HfMoO₈V₂ in Cmm2, no. 35; DFT-HSE06 (remark: doubtful); computed band gap 0.70 eV
La8Ag2Al in C2/m; HISS; computed band gap 0.00 eV
SeTeZr in P2₁/m, no. 11; OFR2; computed band gap 0.00 eV
Ba₂BiO₅Rb in Immm, no. 71; DD-r2SCANH; computed band gap 4.08 eV
Li3TeF in Pm-3m; WC; computed band gap 2.78 eV
Cd2ZnTe3 in Cc; evGW0@r2SCAN; computed band gap 1.82 eV
CrCo5 in Cm, (010) surface, 7.4 Å film; DFT-r2SCAN (remark: doubtful); computed band gap 0.00 eV
AgAuCa₄N₂ in Amm2, no. 38; DFT-HSE06 (remark: doubtful: the gap is so narrow that the bands may be crossed or inverted); computed band gap 0.06 eV
La₂SbSe in R3̄m, no. 166; HSEsol; computed band gap 0.00 eV
N₄NbTiZr₂ in P6̄m2, no. 187, (112̄0) surface plane, 4.6 Å slab; DFT-PBEsol; computed band gap 0.00 eV
Pt₂TaW₅ in P4̄m2, no. 115; DFT-HSE06; computed band gap 0.00 eV
orthorhombic Sb2Se3 in Pnma, sheet, 1 layer; rev-vdW-DF2; computed band gap 0.80 eV [lab value: bulk Sb2Se3 (orthorhombic, Pnma): band gap 1.2 eV]
Pb₂S₃Se₃Sn₄ in P2/m, no. 10, (110) surface plane, 7.2 Å slab; r2SCAN+rVV10; computed band gap 0.62 eV
Pt₃RhV₂ in Pmm2, no. 25; r2SCAN+SOC; computed band gap 0.00 eV
Ni₆Sc₂Si in C2/m, no. 12, (001) surface plane, 10.7 Å slab; BEEF-vdW; computed band gap 0.00 eV
La2RuAlO6 in R-3; DFT-r2SCAN; computed band gap 0.00 eV